DFT results

[r²SCAN] Sr2PdAg3 in Cm: calculated band gap = 0.00 eV
[r²SCAN] SrMg2Sn2 in I4/mmm: magnetization M = 0.00 μB/atom
[r2SCAN+rVV10] Mg3AsP in R-3: calculated Kane energy at the minimum direct band gap = 0.00 eV, calculated absorption onset relative to the band gap = 0.62 eV
[r²SCAN] CsZn4SnAs2 in P-6m2: magnetization M = 0.00 μB/atom